Simulation summary

1. cubic AsK3Se3 in P2_13, No. 198: r2SCAN+rVV10 formation energy per atom -1.07 eV per atom
2. orthorhombic CuK2P in Cmcm, No. 63: r2SCAN+rVV10 formation energy per atom -0.43 eV per atom
3. orthorhombic CrFO in Pmn2_1, No. 31: HSE06+D3 formation energy per atom -2.60 eV per atom
4. Pd7Zn in Fm-3m: r2SCAN formation energy per atom -0.17 eV per atom
5. orthorhombic BiInO4 in Cmmm, No. 65: r2SCAN formation energy per atom -1.30 eV per atom
6. hexagonal GaInO3 in P6_3/mmc, No. 194: r2SCAN+rVV10 formation energy per atom -2.03 eV per atom
7. Ta2Si in I4/mcm, no spin: r2SCAN formation energy per atom -0.61 eV per atom [observed: Ta2Si (I4/mcm): formation enthalpy = -125.6 kJ/mol (298 K)]
8. rhombohedral K6Li2MnMo6O24·12H2O in R-3m, No. 166: r2SCAN+U+rVV10 formation energy per atom -1.62 eV per atom